Computed values

Q: What does DFT-r2SCAN give for KSc(CO3)2 in R-3?
A: The cell volume per atom is 12.8 A^3/atom.

Q: What does DFT-r2SCAN give for Pd2Zn in Pnma, no. 62?
A: The fraction of the positive contribution to thermal expansion canceled by modes with negative Grüneisen parameters at room temperature (r2SCAN) is 0.00 % and the orientationally averaged coefficient of linear thermal expansion αL at room temperature from fully quasiharmonic r²SCAN calculations is 15.2 ×10⁻⁶ K⁻¹.

Q: What does r²SCANh give for brizziite (NaSbO3) (remark: without LO-TO splitting)?
A: The highest phonon wavenumber at q = 0 (without LO–TO splitting) is 681 cm^-1.

Q: What does Boltzmann equation in the hybrid HSE06 give for MgPt3O6 in Cmmm, no. 65?
A: The off-diagonal fraction κOD/κL at room temperature from phonon Boltzmann transport at the HSE06 level is 0.57 %, the max-to-min anisotropy ratio of the phonon thermal conductivity at room temperature from HSE06 BTE calculations is 1.88, the smallest eigenvalue of κ_lat (HSE06, phonon BTE, T = 300 K) is 23.59 W m-1 K-1, the mean relative phonon linewidth at room temperature (BTE, HSE06) is 0.93 % and the directionally averaged HSE06 κL at room temperature is 33.83 W m-1 K-1.

Task: estimate the DFT-r2SCAN result for CdSnGeSbP(10-1) surface in P1, no. 1.
Answer: surface energy 0.43 J/m²

Task: estimate the DFT-r2SCAN result for Mn2Co4GaGe in R-3m, no. 166.
Answer: ρ_calc 8.85 g/cm^3, decomposition energy ΔEd (compound minus competing phases) -6 meV/atom, E_coh 4.25 eV/atom and density of states at the Fermi level 0.44 per eV per atom

Q: What does DFT-r2SCAN give for langasite-type Sr3Ga3TaSi2O14(10-10) surface?
A: The ionization potential (IP) is 6.14 eV.

Task: estimate the Meep, on r²SCAN result for NiHf2N2 in P-3m1, no. 164.
Answer: ER of the wire-grid polarizer (WGP) at 365 nm 22.1 dB and 365 nm transmittance as a wire-grid polarizer 65 %

Q: What does DFT-r2SCAN give for Lu2CdO4 in Pnma, no. 62?
A: The cell volume per atom is 13.0 A^3/atom.

Q: What does r²SCAN+rVV10 give for CdIn2GeAs4 in I-4, no. 82?
A: The modulus of elasticity in shear is 29 GPa and the elastic modulus is 75 GPa.

Q: What does DFT-r2SCAN give for SmPdGe(101) surface in Pnma, no. 62?
A: The work function Φ is 3.00 eV.

Q: What does DFT-r2SCAN give for Nb3GaN in Cmcm, no. 63 (remark: without scattering by electrons; metallic, and in good metals electrons carry most of the heat; the lattice part leaves out scattering by electrons, so may be too high)?
A: The BTE-calculated LTC along the a axis at room temperature using r2SCAN is 19.74 W m-1 K-1, the r2SCAN lattice thermal conductivity κL in the b direction at room temperature from the phonon Boltzmann equation is 11.57 W m-1 K-1, the c-axis lattice thermal conductivity at room temperature from the Boltzmann transport equation with r2SCAN is 16.15 W m-1 K-1, the average LTC at room temperature excluding isotope scattering, from r2SCAN Boltzmann transport calculations is 15.98 W m-1 K-1 and the largest eigenvalue of κ_lat (r2SCAN, phonon BTE, T = 300 K) is 19.74 W m-1 K-1.

Task: estimate the rev-vdW-DF2 result for ordered MoTe0.5Se1.5 in P3m1, no. 156.
Answer: magnetization M 0.00 μ_B/atom

Q: What does DFT-r2SCAN give for CaNiGe2 in Cmcm?
A: The root mean square Fermi velocity is 6.15 10⁵ m/s, the ωp (E ∥ a) is 4.91 eV, the plasma frequency ωp along b is 3.78 eV and the plasma frequency for light polarized along c is 5.52 eV.

Task: estimate the r²SCAN+rVV10 result for Sb2Te3(001) surface in C2/m, no. 12.
Answer: surface energy 0.15 J/m²

Task: estimate the r²SCAN+rVV10, for the best-conducting or the mean polarisation result for LaCoGe3 in I4mm, no. 107 (remark: above a zero of ε1 at 0.81 eV that is too damped to count).
Answer: ħω_p of the lowest plasmon (most conductive polarisation or polarisation average) 15.76 eV